Re on Ta's site in Ta4N5 (I4/m) was studied in PBEsol on r2SCAN geometries (remark: not checked against measurements), where its defect formation energy of dissolved Re, chemical potentials fixed by bulk Re and bulk Ta equals 3.41 eV.
Within PBEsol on rescaled r2SCAN geometries, cleavage on the (211) plane of LiF (Fm-3m) (cut between atomic planes 0.81 Å apart, with Li and F outermost on both sides) (remark: not checked against measurements; the clean faces are a reconstruction, which may need heat to form) is found to have a relaxed cleavage energy (sum over both faces, 1×1 cell) of 1.796 J/m^2.
Si₃H₈* → SiH₃SiH₂SiH₂* + H* on CsCl-type RuSi(110), Ru/Si termination, 3.1 PF₃ per nm² precoverage (0.97 nm² surface supercell) was studied in RPBE//rev-vdW-DF2 (remark: an adsorbate has partly split; it may split as it lands), where its E_TS − E_IS, with the adsorbed reactant as initial state equals 0.34 eV.
The reaction Si-Si + H2 → Si-H + H-Si of one molecule with one Si-Si bond in hydrogenated silicon-rich silicon nitride (SRN, a-SiN:H, H atomic fraction 13%) represented by Si₅₂N₅₆H₁₆ (at a single typical bond 2.43 Å long, where the attacked atom has 1 Si–H, 2 Si–N and 1 Si–Si bonds and the leaving atom has 3 Si–N and 1 Si–Si, its back-bonds at 91°, 98° and 145° to the reacting bond) was studied in r2SCAN on r2SCAN+rVV10 geometries (remark: not checked against measurements; the glass is a bond-switching model), where its pre-reaction complex (PRC) formation energy from the free gas molecule and the empty glass host equals 0.04 eV.
Within rev-vdW-DF2//r2SCAN+rVV10, the etch step (*N)2(*NH)Si(CH3) + HCl(g) → (*N)2(*NH)SiCl + CH4(g) (HCl replacing CH3) on β-Si3N4(0001) with 6.0 NH2 and 6.0 NH per nm² (1.50 nm² cell) (remark: not checked against measurements; a proton is already shared or passed in the adsorbed state) is found to have an energy change on adsorption of the intact reactant (negative if bound) of -0.95 eV.
CHOH on Rh(111) in the presence of preadsorbed Cp (1.3 × 10¹⁴ cm⁻²) (1.57 nm² surface supercell) was studied in rev-vdW-DF2, where its net QTAIM charge on the adsorbate equals -0.14 e, its ΔΦ (after minus before adsorption) equals 0.05 eV and its highest-frequency harmonic mode of the adsorbate equals 3275 cm-1.
Within HSE06 on r2SCAN geometries, an O atom (bonded to 1 In, 1 Ga and 1 Zn at 1.85 to 2.08 Å) in amorphous multicomponent oxide with In, Ga and Zn cations in a mole ratio of 3:2:1 (defect-free quenched configuration #7) (remark: such values missed their lab check; a learned potential made the glass) is found to have a NQCC C_Q for ¹⁷O of 6.03 MHz.
A Ga atom (bonded to 4 O; 3.84 Å from the defect) at interstitial H (charge +1; as a hydroxyl; nearest metals In at 2.5 Å, Ga at 2.7 Å, In at 2.7 Å, In at 2.8 Å and Ga at 2.9 Å) in amorphous indium gallium oxide with an atomic In:Ga ratio of 1:1 was studied in r²SCAN (remark: such values missed their lab check; a learned potential made the glass), where its ⁷¹Ga quadrupole coupling C_Q (eQV_zz/h) equals -16.7 MHz and its EFG tensor asymmetry equals 0.81.
Within HSE06 on r2SCAN geometries, an In atom (bonded to 4 O and 1 H; to 5 O without the defect; 1.87 Å from the defect) at interstitial H (charge -1; as H on metal; nearest metals Zn at 1.6 Å, In at 1.9 Å, Zn at 2.7 Å, Zn at 3.0 Å and Zn at 3.1 Å) in amorphous indium zinc oxide with an atomic In:Zn ratio of 1:3 (remark: such values missed their lab check, which had only other elements; a learned potential made the glass; usually not the lowest form at this charge) is found to have an indium-115 quadrupolar coupling C_Q of -52 MHz.
Within TASK, O-site C with added H close to the a-Al₂O₃/a-InGa₃Zn₂O₈ interface (5.9 Å from interface 1 on the amorphous InGa₃Zn₂O₈ side) (remark: one site in one model; a metastable level in HSE06; the glass itself may hold the carrier; the same calculation in HSE06 missed its lab check) is found to have a (+2/+1) charge transition level above the VBM of amorphous InGa₃Zn₂O₈ of 1.76 eV.
the reaction Ti(CH3CH(CH3)O)* + H* → Ti* + CH3CH(CH3)OH* on Si/Ti-terminated Ti5Si3(0001) was studied in r2SCAN+rVV10//rev-vdW-DF2 (remark: this method puts whole depositions too far uphill; run without spin, with rev-vdW-DF2's change with spin added; the program warned about an electronic state), where its energy of reaction with all species adsorbed separately equals 2.64 eV.
Within G0W0@ωB97X-D3(BJ)//ωB97X-D3(BJ), gaseous BEt2Cl (name: chlorodiethylborane) is found to have a binding energy of occupied level 7, counted from the highest, with levels of like energy grouped of 13.3 eV, a binding energy of occupied level 8, counted from the highest, with levels of like energy grouped of 14.6 eV, a binding energy of occupied level 9, counted from the highest, with levels of like energy grouped of 15.2 eV, a binding energy of occupied level 10, counted from the highest, with levels of like energy grouped of 15.7 eV and a binding energy of occupied level 11, counted from the highest, with levels of like energy grouped of 16.2 eV.
Mo on Zr's site in monoclinic ZrO2 (P21/c) (charge +1, spin 1/2, about C1 symmetry, nucleus: Zr with 7 O at 2.03 to 2.28 Å, 3.32 Å from the atom with the most spin) was studied in HSE (remark: hardly checked against measurements for such a metal; the isotropic part is numerically unsure by about 3 MHz; the isotropic part lacks core polarization), where its isotropic component of the ⁹¹Zr hyperfine tensor equals -5.30 MHz.
Within RPBE, a single Os adatom on Au(100) (remark: the same calculation in r2SCAN+rVV10 missed its lab check on metal adatoms; the adatom is metastable, as it's lower once it enters or rearranges the surface) is found to have an adatom binding energy relative to the free atom (negative = bound) of -3.710 eV.
An O atom (bonded to 3 In and 1 Zn at 2.03 to 2.24 Å) in amorphous In-Zn oxide (In:Zn = 1:2) (defect-free, quenched sample 3) was studied in HSE06 on r2SCAN geometries (remark: such values missed their lab check; a learned potential made the glass), where its NQCC C_Q for ¹⁷O equals -2.81 MHz.
The etch reaction ZnF2(s) + NMe3(g) → ZnF2(NMe3)(g) of solid ZnF₂ (P42/mnm) was studied in ωB97M-V//r2SCAN+rVV10 (remark: only r2SCAN+rVV10 has a lab check's verdict), where its net reaction energy per atom removed equals 1.64 eV.